First-principles data

| Formula | Space group | System | Method | Remark | Result | observed |
|---|---|---|---|---|---|---|
| CsMgI3 (cesium magnesium iodide) | P6_3/mmc, #194 | - | hybrid DFT (HSE06) | - | calculated band gap 4.0 eV | band gap = 4.8 eV (CsNiCl3 type, approximate value) |
| Pb2O3 (lead sesquioxide) | P2_1/c, #14 | - | the study of doping limits (r2SCAN+rVV10, against HSE06's band edges) | - | n-type doping limit below the conduction-band bottom 0.192 eV; p-type doping limit above the valence-band top 0.28 eV | - |
| Be3Ta | R-3m, #166 | - | DFT (LDA) | - | net magnetic moment 0.0 μB per atom | - |
| V2O5H3 | Cm, #8 | - | r2SCAN+U+rVV10 | - | shear modulus 56 GPa; Young's modulus 142 GPa | - |
| HfNb3C | Pnma | - | DFT (r2SCAN) | - | formation energy -0.1 eV per atom | - |
| Al3GaO6 | P-1, #2 | native oxygen interstitial | the study of a defect (r2SCAN, against HSE06's band edges) | - | defect's formation energy in mid-gap, under the growth that favours it 3.44 eV; interstitial's formation energy in mid-gap, from its element 2.34 eV | - |
| Cu3Sr2Ge5 | Ibam, #72 | (101) surface, slab: large | RPBE | - | adsorption energy of OH by RPBE -0.33 eV; adsorption energy of CO by RPBE -0.65 eV; adsorption energy of OH less that of CO by RPBE 0.31 eV | - |
| TbCN2F | Cmcm, #63 | - | the study of doping limits (r2SCAN, against HSE06's band edges) | - | n-type doping limit below the conduction-band bottom 0.24 eV; p-type doping limit above the valence-band top 1.81 eV | - |
| Ga4GeSb2Se | I-42m | - | hybrid DFT (HSE06) | - | calculated band gap 0.7 eV | - |
| Y6Bi17TiO36 | P1 | - | DFT (r2SCAN) | - | formation energy -2.0 eV per atom | - |
| Hf4C3 | C2/c, #15 | (24-1) surface | DFT (r2SCAN) | on (24−1), O next to Hf, H to C | energy of H2O's fragments side by side in r2SCAN -1.69 eV | - |
| BaMg2Au3 | P6/mmm | (11-20) surface | DFT (r2SCAN) | perhaps lowered by a distortion | surface energy 0.6 J/m² | - |
| L12 Ni3Co | Pm-3m, #221 | (111) surface | RPBE | on (111), next to Co and Ni | barrier to splitting adsorbed N2 in RPBE 2.40 eV; barrier to splitting gaseous N2 in RPBE 2.15 eV; energy of N2's fragments side by side in RPBE 1.12 eV; transition-state energy for splitting N2 in RPBE 2.147 eV | - |
| Cu2MgIn2S5 | C2221 | - | r2SCAN+rVV10 | - | calculated band gap 0.8 eV | - |
| In2TeS2 | Cmc2_1, #36 | - | r2SCAN+rVV10 | - | net magnetic moment 0.0 μB per atom | - |
| Zn2ZrGe2 | Cmcm, #63 | - | DFT (r2SCAN) | - | volume 17 Å³ per atom | - |
| 1:2 ordered perovskite barium magnesium tantalate | - | - | evGW0 | - | calculated band gap 5.7 eV | - |
| VIrO5 | C2/c, #15 | (20-1) surface | DFT (r2SCAN) | - | surface energy 1.0 J/m² | - |
| Co4Ti4Ge7 | I4/mmm, #139 | - | DFT (PBEsol) | - | shear modulus 105 GPa; Young's modulus 262 GPa | - |
| InCd2Ba6 | Fmmm, #69 | - | DFT (LDA) | - | bulk modulus 17 GPa | - |
| Y3Ni19B10 | C2/m | (001) surface, no spin | DFT (r2SCAN) | - | surface energy 2.4 J/m² | - |
| half-Heusler BiCuMg | F-43m, #216 | - | DFT (r2SCAN) | - | bulk modulus 64 GPa | - |
| InSbTe3 | R3m, #160 | - | r2SCAN+rVV10 | - | density 6.40 g/cm³; cohesive energy 2.85 eV/atom | - |
| Be16Zn16OTe31 | Imm2, #44 | - | HSEsol | - | net magnetic moment 0.0 μB per atom | - |
| SnCdCu2Te3S | Cm, #8 | - | HSE06+D3 | - | net magnetic moment 0.0 μB per atom | - |
| CuZn2InSe4 | I-42m | - | an optimally tuned hybrid (PBE-based, with a spin-orbit correction) | - | calculated excess of the least direct gap over the band gap, by the optimally tuned hybrid 0.00 eV | - |
| MgTi4Co5 | P4/mmm | (110) surface | DFT (r2SCAN) | - | surface energy 2.2 J/m² | - |
| SnZn31O16Se16 | C2, #5 | start: r²SCAN | GW (G0W0@r2SCAN) | - | calculated band gap 1.2 eV | - |
| KAg2NbSe4 | Ama2 | - | r2SCAN+rVV10 | - | net magnetic moment 0.0 μB per atom | - |
| BeLiAs | P4/nmm, #129 | - | r2SCAN+rVV10 | - | bulk modulus 58 GPa | - |
| Rh2LaGe | Cmcm, #63 | - | DFT (r2SCAN) | - | volume 20 Å³ per atom | - |
| Hf2CuN | Cmcm | - | DFT (PBEsol) | - | bulk modulus 183 GPa | - |